crystal  system  method  remark  harmonic wavenumber of the lowest mode in the band [cm⁻¹]  maximum harmonic wavenumber among the band's modes [cm⁻¹]
OH-terminated amorphous SiO$_{2}$ (4.1 OH nm⁻²)  band of the twist of CH2 bonded to C and N (mixed with the rock of CH3 bonded to C; 3 modes per cell) at the reacting site before the step O-H* + O-Hf(NEtMe)3* → (O)2Hf(NEtMe)2* + HNEtMe (earlier: Hf(NEtMe)4 binds at O-H and loses NEtMe as HNEtMe), 1.5 nm² cell  r2SCAN+rVV10  such values missed their lab check in r2SCAN+rVV10; one small patch, and a learned potential made the glass  1292  1334
(001) face of silicon (2×1 structure, rest of the surface covered with H)  band of the rock of GeH3 bonded to Ge (mixed with the rock of GeH3 bonded to Si; 2 modes per cell) at the reacting site after the step Ge2H6(g) → GeH3* + GeH3* (at neighbouring atoms of two dimers in one row (bare Si and bare Ge)), 2.4 nm² cell  r2SCAN+rVV10  the product may have lower forms  451  466